Relaxed structures from a DFT study of an O vacancy near the interface of SiO2 on the polar faces of 4H-SiC (model 3)

They can include metastable forms and reference structures, such as a clean host or a free molecule. Learned potentials proposed many of the starting structures, and made any amorphous part.

A periodic cell (C91H8O61Si119, charge +2), relaxed in HSE06:
279
Lattice="11.0972 0 0 -0.4268 11.089 0 -0.2774 0.1456 26.3739" pbc="T T T"
C 4.105 4.448 0.596
C 3.273 7.435 0.553
C 0.004 0.011 0.699
C 8.004 0.752 0.66
C 5.003 1.49 0.692
C 1.925 2.132 0.705
C 10.109 2.971 0.714
C 7.121 3.728 0.655
C 1.137 5.177 0.727
C 0.321 8.113 0.742
C 5.486 9.608 0.664
C 9.276 5.918 0.801
C 6.291 6.671 0.753
C 2.389 10.366 0.795
C 8.454 8.901 1.101
Si 3.683 2.707 1.228
Si 9.748 1.229 1.269
Si 6.704 1.995 1.309
Si 0.709 3.453 1.323
Si 8.831 4.188 1.329
Si 5.822 4.934 1.3
Si 2.85 5.695 1.254
Si 4.99 7.9 1.296
Si 2.021 8.611 1.339
Si 10.237 9.404 1.321
Si 4.154 10.856 1.277
Si -0.117 6.406 1.365
Si 7.987 7.105 1.382
Si 7.116 10.173 1.363
Si 1.603 0.501 1.588
C 3.692 2.721 3.147
C 9.707 1.235 3.179
C 6.703 1.987 3.185
C 0.726 3.459 3.209
C 8.832 4.192 3.208
C 5.835 4.938 3.18
C 2.865 5.693 3.158
C -0.118 6.42 3.236
C 4.986 7.905 3.182
C 2.018 8.624 3.223
C 10.123 9.373 3.236
C 7.143 10.12 3.243
C 4.14 10.85 3.179
C 7.987 7.166 3.262
C 1.585 0.502 3.375
Si 6.262 0.273 3.841
Si 8.418 2.468 3.835
Si 5.405 3.217 3.814
Si 2.435 3.965 3.82
Si 7.546 5.409 3.847
Si 4.559 6.177 3.826
Si 3.315 1.012 3.874
Si 0.29 1.757 3.894
Si 10.547 4.695 3.855
Si 1.592 6.905 3.86
Si 9.707 7.645 3.878
Si 6.689 8.39 3.857
Si 3.717 9.132 3.851
Si 0.752 9.847 3.909
Si 8.856 10.621 3.864
C 6.281 0.262 5.724
C 8.419 2.479 5.721
C 5.421 3.224 5.704
C 2.443 3.971 5.715
C 10.555 4.708 5.739
C 7.558 5.441 5.728
C 4.567 6.186 5.713
C 1.593 6.92 5.744
C 6.699 8.397 5.736
C 3.717 9.142 5.737
C 8.851 10.615 5.746
C 3.306 1.013 5.751
C 0.301 1.758 5.765
C 9.701 7.664 5.757
C 0.733 9.866 5.782
Si 6.705 1.995 6.344
Si 5.842 4.953 6.347
Si 1.589 0.524 6.391
Si 9.697 1.256 6.377
Si 3.72 2.744 6.361
Si 0.741 3.485 6.378
Si 8.85 4.211 6.354
Si 2.869 5.691 6.369
Si -0.11 6.433 6.384
Si 7.988 7.169 6.367
Si 4.99 7.905 6.369
Si 2.02 8.636 6.398
Si 10.124 9.384 6.406
Si 7.137 10.12 6.367
Si 4.148 10.862 6.375
C 9.702 1.257 8.243
C 6.705 1.997 8.217
C 3.717 2.75 8.235
C 8.857 4.226 8.226
C 5.846 4.963 8.224
C 7.998 7.181 8.241
C 4.993 7.911 8.248
C 7.142 10.118 8.245
C 4.147 10.868 8.249
C 1.588 0.529 8.278
C 0.747 3.491 8.26
C 2.868 5.703 8.252
C -0.104 6.453 8.267
C 2.018 8.653 8.281
C 10.129 9.397 8.288
Si 7.141 3.734 8.828
Si 7.994 0.761 8.853
Si 4.988 1.516 8.861
Si 2.025 2.261 8.909
Si 10.133 2.982 8.868
Si 4.137 4.468 8.882
Si 1.168 5.218 8.909
Si 9.286 5.959 8.877
Si 6.292 6.691 8.864
Si 3.291 7.417 8.918
Si 0.314 8.176 8.94
Si 8.428 8.895 8.917
Si 5.429 9.635 8.879
Si 2.441 10.381 8.907
Si 10.547 11.125 8.923
C 7.99 0.757 10.719
C 4.98 1.523 10.737
C 10.136 2.981 10.741
C 7.15 3.745 10.687
C 6.305 6.703 10.737
C 2.031 2.276 10.812
C 4.133 4.478 10.769
C 1.168 5.232 10.805
C 9.306 5.973 10.757
C 3.286 7.421 10.825
C 8.441 8.893 10.826
C 5.43 9.635 10.761
C 2.44 10.394 10.796
C 10.541 11.142 10.827
C 0.323 8.201 10.855
Si 6.709 2.011 11.264
Si 8.87 4.237 11.303
Si 5.86 4.975 11.301
Si 1.591 0.549 11.427
Si 9.653 1.283 11.416
Si 0.727 3.507 11.403
Si 8.01 7.148 11.434
Si 5.011 7.905 11.392
Si 7.142 10.129 11.38
Si 4.158 10.881 11.377
Si 3.748 2.769 11.456
Si 2.866 5.692 11.477
Si -0.096 6.47 11.457
Si 2.037 8.688 11.486
Si 10.134 9.43 11.511
C 6.707 1.999 13.069
C 8.903 4.257 13.125
C 5.846 4.987 13.116
C 1.592 0.592 13.307
C 9.6 1.306 13.336
C 0.701 3.523 13.281
C 5.02 7.877 13.269
C 7.13 10.114 13.255
C 4.178 10.886 13.255
C 3.786 2.784 13.428
C 2.868 5.676 13.444
C -0.067 6.494 13.372
C 8.016 7.106 13.361
C 2.072 8.724 13.42
C 10.14 9.467 13.475
Si 6.311 0.34 13.754
Si 0.227 1.802 13.828
Si 8.273 2.655 13.838
Si 6.733 8.359 13.84
Si 3.349 1.03 13.893
Si 5.641 3.297 13.87
Si 10.51 4.77 13.882
Si 7.528 5.262 13.869
Si 4.639 6.135 13.891
Si 3.847 9.169 13.948
Si 2.382 3.914 14.03
Si 1.648 6.997 14.028
Si 9.707 7.687 14.006
Si 8.763 10.677 13.995
Si 0.798 9.998 14.057
C 7.154 3.724 15.086
O 6.422 0.588 15.367
O 0.07 1.886 15.44
O 3.408 0.875 15.516
O 10.225 4.877 15.521
O 4.91 5.926 15.514
H 9.694 7.657 15.488
O 6.703 8.291 15.468
O 4.222 9.179 15.576
O 8.437 10.746 15.632
O 2.038 3.642 15.662
O 1.78 7.186 15.668
O 1.016 10.254 15.702
H 7.162 3.712 16.171
Si 7.084 11.167 16.44
Si 0.997 2.661 16.503
Si 5.544 8.805 16.473
Si 2.392 0.193 16.564
Si 10.542 4.925 17.1
Si 4.752 6.102 17.109
Si 1.905 6.766 17.22
O 1.682 1.456 17.319
O 6.29 10.007 17.269
O 7.832 1.284 17.464
O 0.003 3.46 17.503
O 0.624 5.899 17.544
O 3.214 5.876 17.489
O 5.192 7.613 17.505
O 2.755 10.586 17.783
O 5.598 5.061 18.014
O 9.368 5.559 18.051
O 1.908 7.894 18.388
Si 7.593 1.727 18.971
O 7.109 3.269 19.127
Si 5.852 4.253 19.38
Si 9.741 6.357 19.427
O -0.489 7.729 19.413
Si 2.633 10.634 19.385
O 6.501 0.772 19.718
Si 1.016 8.287 19.684
O 8.995 1.571 19.779
O 4.581 3.366 19.835
O 1.239 9.897 19.831
O 3.881 9.728 19.921
O 3.155 1.052 19.992
O 8.33 6.832 20.082
O 10.48 5.265 20.386
O 5.977 8.025 20.462
O 6.236 5.341 20.584
Si 3.889 2.251 20.799
Si 6.915 6.785 20.783
Si 4.808 9.024 21.012
O 1.461 7.669 21.133
Si 6.283 0.665 21.324
Si 9.061 1.707 21.374
O 5.019 1.564 21.742
O 2.882 3.031 21.781
O 9.46 3.208 21.768
Si 10.394 4.507 21.792
O 5.63 10.206 21.784
O 7.617 1.288 22.004
O 3.92 8.104 21.988
O 10.112 0.695 22.058
O 2.849 5.685 22.06
Si 2.555 7.269 22.246
O 0.702 4.202 22.475
O 7.372 7.052 22.509
Si 2.308 4.268 22.623
O 9.62 5.529 22.792
O 8.78 9.486 22.911
Si 9.46 10.913 23.377
Si 8.368 6.039 23.56
Si 7.824 8.42 23.601
O 2.114 7.552 23.817
O -0.204 10.886 24.116
O 2.696 4.192 24.206
O 7.55 5.008 24.402
O 8.729 7.359 24.429
O 8.873 0.359 24.502
O 6.626 8.852 24.531
O 5.243 3.92 24.631
O 4.059 9.007 24.645
O 6.2 0.14 24.71
O 7.42 2.46 24.652
O 4.168 6.32 24.754
Si 3.238 7.646 25.026
Si 3.93 4.741 25.11
Si 7.543 0.95 25.189
Si 6.751 3.816 25.184
Si 5.377 9.73 25.193
Si 0.803 0.337 25.524
O 1.328 1.913 25.673
O 1.732 10.51 25.758
H 4.723 1.618 25.969
H 9.862 3.143 25.991
H 0.811 5.319 26.003
H 6.06 6.819 26.035
H 0.06 8.243 26.019
H 9.015 6.102 26.091

A periodic cell (C182H16O123Si238, charge +2), relaxed in HSE06:
559
Lattice="10.6704 11.089 0 -11.524 11.089 0 -0.2774 0.1456 26.3739" pbc="T T T"
C 4.101 4.477 0.617
C 3.273 7.466 0.579
C 3.7 15.569 0.6
C 2.855 18.553 0.57
C 0.01 0.036 0.713
C 1.934 2.158 0.715
C -0.98 2.998 0.724
C 1.144 5.208 0.744
C -5.589 9.643 0.673
C 5.493 9.626 0.681
C -0.386 11.133 0.747
C -3.491 11.877 0.668
C 7.583 11.858 0.679
C -6.504 12.602 0.696
C 4.592 12.606 0.712
C -1.397 14.091 0.734
C -4.404 14.849 0.671
C 6.711 14.835 0.673
C 0.726 16.294 0.744
C -1.805 5.956 0.793
C -4.781 6.701 0.757
C 6.293 6.695 0.769
C 0.33 8.16 0.791
C -2.585 8.977 0.812
C -8.698 10.394 0.806
C 2.409 10.399 0.833
C 1.529 13.262 0.753
C -2.238 17.034 0.813
C -0.095 19.229 0.755
C 8.462 8.924 1.119
Si -7.828 13.816 1.234
Si 3.28 13.835 1.248
Si 0.716 3.483 1.329
Si -2.253 4.235 1.327
Si 2.85 5.725 1.274
Si -3.068 7.199 1.347
Si -6.08 7.933 1.295
Si 4.991 7.924 1.312
Si -6.917 10.871 1.274
Si 4.167 10.886 1.299
Si -1.752 12.34 1.282
Si 9.327 12.347 1.276
Si -4.796 13.099 1.311
Si 6.291 13.116 1.323
Si 0.298 14.572 1.347
Si -2.685 15.301 1.334
Si -5.701 16.047 1.315
Si 5.423 16.062 1.301
Si 2.444 16.814 1.259
Si 1.61 19.726 1.35
Si -1.277 20.519 1.33
Si -0.112 6.446 1.372
Si 2.021 8.646 1.372
Si -0.87 9.437 1.411
Si -3.922 10.177 1.366
Si 7.122 10.195 1.377
Si -0.531 17.52 1.374
Si -3.531 18.216 1.393
Si -9.909 11.615 1.595
Si 1.193 11.624 1.627
C 0.738 3.484 3.218
C -2.248 4.226 3.214
C 2.874 5.719 3.178
C -3.085 7.209 3.228
C -6.093 7.932 3.188
C 4.998 7.928 3.2
C -3.936 10.155 3.235
C -6.941 10.875 3.185
C 4.159 10.877 3.202
C -1.798 12.352 3.2
C 9.291 12.351 3.189
C -4.806 13.099 3.194
C 6.292 13.102 3.202
C -7.819 13.832 3.156
C 3.289 13.842 3.168
C 0.314 14.577 3.232
C -2.681 15.306 3.218
C -5.681 16.051 3.196
C 5.429 16.06 3.188
C 2.454 16.808 3.168
C -0.533 17.534 3.247
C 1.603 19.738 3.235
C -1.39 20.486 3.247
C -0.103 6.449 3.251
C 2.035 8.654 3.257
C -0.923 9.416 3.284
C 7.155 10.141 3.257
C -3.526 18.277 3.274
C -9.927 11.616 3.384
C 1.182 11.622 3.414
Si 2.447 3.988 3.826
Si -3.526 5.47 3.836
Si 4.568 6.2 3.839
Si -4.379 8.424 3.845
Si -5.232 11.373 3.842
Si -3.092 13.576 3.841
Si 8.005 13.593 3.838
Si -6.104 14.324 3.818
Si 5 14.342 3.823
Si 2.026 15.082 3.831
Si 4.153 17.296 3.825
Si 0.302 1.783 3.897
Si -0.538 4.727 3.859
Si 1.601 6.935 3.874
Si -1.377 7.688 3.881
Si 6.699 8.412 3.868
Si -7.36 9.157 3.85
Si 3.729 9.158 3.869
Si 0.761 9.876 3.949
Si -2.222 10.64 3.874
Si 8.867 10.648 3.871
Si 5.85 11.39 3.854
Si -8.192 12.12 3.876
Si 2.907 12.132 3.893
Si -0.122 12.87 3.911
Si -0.966 15.807 3.865
Si -3.968 16.519 3.855
Si 1.181 18.018 3.864
Si -1.806 18.757 3.885
Si 0.339 20.96 3.914
C 2.455 3.992 5.725
C -0.529 4.732 5.748
C -3.524 5.469 5.727
C 4.579 6.208 5.728
C -4.382 8.422 5.734
C 6.712 8.418 5.748
C -7.367 9.165 5.741
C -5.231 11.375 5.732
C 5.87 11.374 5.738
C -3.093 13.59 5.733
C 8.006 13.593 5.729
C -6.091 14.334 5.713
C 5.011 14.339 5.715
C 2.03 15.083 5.728
C -3.955 16.551 5.739
C 4.155 17.299 5.718
C 0.313 1.78 5.772
C 1.606 6.944 5.762
C -1.381 7.689 5.767
C 3.733 9.165 5.757
C 0.757 9.893 5.818
C -2.233 10.64 5.761
C 8.863 10.637 5.755
C -8.206 12.123 5.757
C 2.899 12.127 5.772
C -0.111 12.869 5.785
C -0.959 15.82 5.751
C 1.179 18.03 5.751
C -1.811 18.775 5.765
C 0.318 20.977 5.788
Si -4.807 13.101 6.348
Si 6.293 13.108 6.348
Si 5.436 16.069 6.345
Si 0.752 3.508 6.381
Si -2.237 4.239 6.353
Si 2.879 5.713 6.377
Si -0.1 6.458 6.389
Si -3.094 7.195 6.365
Si -6.088 7.929 6.364
Si 5.002 7.926 6.38
Si 2.034 8.661 6.416
Si -0.958 9.408 6.414
Si -3.946 10.141 6.367
Si 7.15 10.14 6.374
Si -6.933 10.885 6.375
Si 4.163 10.885 6.387
Si -9.922 11.634 6.391
Si 1.18 11.634 6.408
Si -1.815 12.364 6.385
Si 9.282 12.369 6.379
Si -7.792 13.853 6.364
Si 3.311 13.857 6.369
Si 0.328 14.594 6.386
Si -2.663 15.318 6.361
Si -5.671 16.06 6.354
Si 2.459 16.803 6.371
Si -0.524 17.543 6.387
Si -3.524 18.277 6.373
Si 1.608 19.748 6.397
Si -1.387 20.495 6.409
C -2.227 4.245 8.23
C -3.086 7.2 8.244
C -6.091 7.93 8.248
C 9.287 12.364 8.248
C -4.806 13.104 8.226
C 6.291 13.103 8.225
C -7.795 13.856 8.242
C 3.304 13.858 8.245
C -2.655 15.332 8.236
C -5.666 16.069 8.234
C 5.433 16.071 8.227
C -3.514 18.286 8.249
C 0.759 3.509 8.266
C 2.88 5.719 8.264
C -0.091 6.471 8.276
C 5.006 7.927 8.261
C 2.033 8.67 8.3
C -0.955 9.416 8.3
C -3.943 10.137 8.25
C 7.154 10.134 8.254
C -6.938 10.887 8.252
C 4.161 10.886 8.263
C -9.924 11.636 8.282
C 1.176 11.639 8.297
C -1.81 12.365 8.255
C 0.332 14.599 8.27
C 2.453 16.81 8.256
C -0.52 17.56 8.271
C 1.603 19.761 8.283
C -1.383 20.504 8.293
Si -3.943 3.752 8.827
Si -4.371 14.838 8.835
Si 2.037 2.277 8.911
Si -0.953 3 8.868
Si 4.148 4.484 8.888
Si 1.179 5.236 8.914
Si -1.8 5.977 8.877
Si -4.791 6.71 8.86
Si 6.304 6.707 8.871
Si 3.303 7.433 8.929
Si 0.326 8.193 8.948
Si -2.656 8.912 8.918
Si -5.654 9.654 8.877
Si 5.441 9.651 8.888
Si -8.642 10.398 8.906
Si 2.454 10.398 8.92
Si -0.537 11.142 8.931
Si 10.56 11.143 8.924
Si -3.518 11.867 8.858
Si 7.579 11.868 8.857
Si -6.524 12.621 8.864
Si 4.574 12.623 8.868
Si 1.612 13.369 8.918
Si -1.379 14.088 8.874
Si 3.724 15.576 8.882
Si 0.753 16.325 8.909
Si -2.226 17.063 8.88
Si 2.878 18.525 8.913
Si -0.099 19.281 8.94
Si -3.083 19.999 8.92
C -0.949 2.993 10.743
C -3.935 3.756 10.686
C -4.78 6.716 10.734
C -3.522 11.859 10.726
C 7.575 11.857 10.724
C -6.532 12.624 10.743
C 4.565 12.625 10.746
C -1.377 14.083 10.749
C -4.364 14.847 10.695
C -5.208 17.804 10.745
C -0.116 0.066 10.829
C 4.144 4.49 10.778
C 1.179 5.244 10.812
C -1.778 5.986 10.758
C 3.297 7.433 10.837
C -2.644 8.906 10.828
C 5.441 9.647 10.77
C -5.655 9.651 10.758
C -8.644 10.406 10.796
C 2.453 10.408 10.811
C -0.544 11.156 10.838
C -9.48 13.377 10.815
C 1.616 13.381 10.823
C 3.717 15.58 10.77
C 0.748 16.334 10.804
C -2.207 17.074 10.761
C 2.871 18.524 10.82
C -3.069 19.994 10.829
C 0.334 8.213 10.865
C -0.091 19.302 10.855
Si -2.216 4.249 11.299
Si -5.224 4.988 11.292
Si -4.804 13.112 11.27
Si 6.294 13.113 11.269
Si -2.644 15.338 11.307
Si -5.653 16.076 11.307
Si 0.739 3.517 11.404
Si -3.076 7.16 11.429
Si -6.074 7.921 11.379
Si 5.021 7.916 11.398
Si -3.944 10.141 11.38
Si 7.153 10.14 11.382
Si -6.928 10.892 11.377
Si 4.17 10.895 11.387
Si -9.919 11.649 11.427
Si 1.176 11.653 11.436
Si -1.86 12.384 11.422
Si 9.238 12.384 11.417
Si 0.31 14.611 11.406
Si -3.502 18.249 11.436
Si 2.876 5.703 11.485
Si -0.086 6.481 11.461
Si -9.047 8.7 11.482
Si 2.046 8.7 11.495
Si -0.953 9.442 11.515
Si -7.764 13.869 11.46
Si 3.333 13.872 11.462
Si 2.445 16.795 11.466
Si -0.513 17.572 11.456
Si -1.375 20.53 11.509
C -2.185 4.265 13.119
C -5.24 4.996 13.104
C -4.808 13.095 13.077
C 6.29 13.096 13.074
C -2.613 15.355 13.13
C -5.669 16.086 13.123
C 0.711 3.527 13.281
C -6.065 7.89 13.251
C 5.027 7.885 13.276
C -3.958 10.122 13.254
C 7.142 10.119 13.255
C -6.909 10.891 13.257
C 4.191 10.897 13.268
C -9.917 11.687 13.307
C 1.175 11.693 13.317
C -1.915 12.404 13.344
C 9.184 12.402 13.338
C 0.281 14.625 13.285
C -0.058 6.499 13.379
C -3.07 7.114 13.353
C -9.012 8.732 13.415
C 2.079 8.734 13.431
C -7.727 13.88 13.434
C 3.369 13.883 13.439
C 2.441 16.777 13.422
C -0.486 17.592 13.372
C -3.497 18.205 13.362
C 2.874 5.683 13.453
C -0.95 9.474 13.478
C -1.366 20.562 13.469
Si 0.24 1.804 13.826
Si -2.815 2.666 13.839
Si -4.354 8.363 13.831
Si 6.742 8.364 13.841
Si -5.205 11.433 13.756
Si 5.9 11.437 13.761
Si -0.192 12.904 13.835
Si -3.242 13.753 13.844
Si 4.21 17.239 13.847
Si -0.579 4.771 13.877
Si -3.56 5.273 13.861
Si 4.645 6.141 13.9
Si -7.237 9.171 13.948
Si -8.163 12.124 13.897
Si 2.931 12.127 13.908
Si -5.874 14.395 13.874
Si 5.224 14.401 13.869
Si -1.008 15.871 13.886
Si -3.987 16.361 13.873
Si 2.39 3.918 14.035
Si 1.654 7.006 14.04
Si -1.384 7.693 14.007
Si 3.855 9.178 13.956
Si -2.327 10.682 13.999
Si 8.781 10.676 13.986
Si 1.964 15.018 14.027
Si 1.227 18.098 14.021
Si -1.807 18.787 14.005
Si -10.282 10.004 14.058
Si 0.8 10.009 14.061
C -3.934 3.74 15.081
C -4.362 14.823 15.091
O 0.093 1.866 15.438
O -5.101 11.668 15.37
O 6.036 11.675 15.375
O -0.353 13.001 15.446
O -0.871 4.844 15.509
O 4.911 5.924 15.523
O -6.231 5.95 15.457
H -1.404 7.659 15.489
O -4.379 8.279 15.456
O 6.706 8.278 15.467
O -8.098 11.962 15.519
O 2.986 11.952 15.531
O -1.305 15.979 15.525
H -1.821 18.761 15.487
O -6.859 9.156 15.577
O 4.229 9.18 15.584
O -2.659 10.742 15.633
O 8.466 10.703 15.622
O 2.048 3.635 15.664
O 1.784 7.2 15.679
O -10.056 10.252 15.703
O 0.998 10.271 15.705
O 1.62 14.753 15.66
O 1.347 18.296 15.659
H -3.929 3.736 16.166
H -4.354 14.809 16.176
Si 7.122 11.132 16.438
Si -4.015 11.153 16.444
Si 1.012 2.646 16.504
Si -5.535 8.768 16.475
Si 5.55 8.792 16.475
Si 0.579 13.776 16.505
Si -9.106 11.276 16.575
Si 1.951 11.288 16.576
Si -0.563 4.887 17.092
Si -6.369 6.065 17.05
Si 4.747 6.096 17.12
Si -0.989 16.035 17.105
Si 1.886 6.752 17.229
Si 1.467 17.884 17.215
O -4.801 9.982 17.265
O 6.307 9.988 17.265
O -9.82 12.538 17.323
O 1.261 12.569 17.319
O 0.002 3.426 17.497
O 0.623 5.856 17.51
O 3.209 5.88 17.496
O -5.868 7.55 17.483
O 5.196 7.606 17.511
O 7.493 12.302 17.471
O -3.699 12.369 17.453
O -0.413 14.576 17.507
O 0.18 17.024 17.532
O 2.767 16.985 17.472
O -8.315 10.586 17.793
O 2.694 10.562 17.803
O 5.097 15.967 17.782
O -1.748 5.501 18.015
O -5.935 16.143 18.025
O -2.161 16.662 18.063
O 1.849 7.853 18.418
O 1.471 19.001 18.39
Si -3.923 12.815 18.965
Si 7.174 12.762 18.96
O 6.604 14.268 19.016
O -4.401 14.363 19.112
Si 5.303 15.212 19.189
Si -1.455 6.276 19.431
O -0.566 7.647 19.427
Si -8.419 10.615 19.403
Si 2.544 10.575 19.407
Si -5.663 15.333 19.39
Si -1.792 17.468 19.442
O -0.919 18.837 19.417
O 4.039 14.29 19.612
Si 0.927 8.223 19.707
O 6.106 11.774 19.699
O -5.021 11.871 19.703
O -2.509 12.652 19.743
Si 0.591 19.389 19.699
O 1.148 9.837 19.83
O -9.836 9.907 19.838
O 8.555 12.692 19.809
O -7.189 9.685 19.913
O 3.812 9.687 19.929
O -6.926 14.447 19.857
O -2.903 6.69 19.988
O -8.328 12.125 20.014
O 2.601 12.068 20.042
O -3.209 17.956 20.076
O -5.102 5.239 20.324
O -0.683 5.184 20.363
O -1.058 16.379 20.403
O -5.177 7.899 20.484
O 5.934 8.009 20.481
O -5.271 16.425 20.588
Si 3.398 13.303 20.729
Si -4.304 6.572 20.763
Si -7.604 13.326 20.833
Si -4.619 17.881 20.793
Si -6.255 8.976 21.022
Si 4.751 9.004 21.026
O 1.015 18.766 21.147
O 1.399 7.637 21.159
Si -5.209 11.732 21.317
Si 5.829 11.729 21.299
Si -2.417 12.756 21.344
Si 8.593 12.811 21.409
O -5.436 10.188 21.739
O 4.566 12.654 21.651
O 2.472 14.169 21.72
O -2.001 14.258 21.732
O -1.705 3.211 21.837
Si -0.753 4.51 21.822
O 5.566 10.195 21.787
O -6.464 12.643 21.759
O -8.606 14.111 21.819
Si -1.117 15.584 21.795
O 3.867 8.086 22.002
O -7.218 8.171 22.033
O -1.369 11.726 21.992
O 7.147 12.348 22.008
O -3.871 12.371 21.968
O 2.803 5.678 22.091
O 9.653 11.794 22.077
O 2.427 16.814 22.064
O -3.974 6.406 22.344
Si 2.498 7.259 22.276
Si 2.118 18.394 22.271
O 0.682 4.141 22.435
O 0.298 15.32 22.476
O -4.153 18.145 22.511
Si 2.275 4.247 22.639
Si 1.91 15.384 22.609
O -1.454 5.564 22.8
O -1.931 16.566 22.805
O -2.75 20.581 22.925
O -2.298 9.617 23.263
Si -2.851 6.012 23.422
Si 9.448 10.924 23.397
Si -1.565 11.048 23.438
Si -3.167 17.122 23.567
Si -3.701 19.509 23.612
O 2.077 7.577 23.845
O 1.659 18.667 23.839
O -11.308 10.908 24.129
O -0.1 11.044 24.113
O 2.648 4.205 24.232
O 2.321 15.285 24.184
O -2.439 7.275 24.318
Si -3.01 8.75 24.427
O -4.009 16.128 24.425
O -2.782 18.446 24.42
O -3.378 4.943 24.484
O -4.616 8.675 24.513
O 6.62 8.84 24.543
O 8.434 11.44 24.528
O -2.484 11.887 24.458
O -6.325 15.07 24.64
O 4.866 15.091 24.636
O 4.05 9.021 24.658
O -7.105 9.095 24.691
O -5.152 11.155 24.685
O 5.77 11.219 24.723
O 6.949 13.53 24.667
O -4.253 13.572 24.657
O 4.122 6.348 24.768
O 3.717 17.458 24.762
Si -7.871 7.699 25.038
Si 3.207 7.676 25.049
Si 3.883 4.773 25.128
Si 3.533 15.874 25.106
Si -5.696 9.7 25.192
Si 5.374 9.727 25.21
Si 7.103 12.04 25.209
Si -3.908 12.094 25.189
Si -4.825 14.943 25.204
Si 6.372 14.935 25.194
Si -10.721 11.448 25.536
Si 0.407 11.481 25.571
O 1.332 1.933 25.685
O 0.945 13.052 25.727
O -2.532 9.421 25.808
O -9.372 10.528 25.771
O 1.759 10.55 25.798
H -1.229 3.177 26.001
H 0.815 5.355 26.02
H -5.033 6.85 26.037
H -6.776 12.728 25.972
H 4.31 12.737 25.99
H -1.638 14.251 26.011
H 0.397 16.427 26.02
H -0.353 19.357 26.032
H -2.051 6.122 26.078
H 6.057 6.84 26.05
H 0.047 8.317 26.069
H -2.5 17.219 26.102
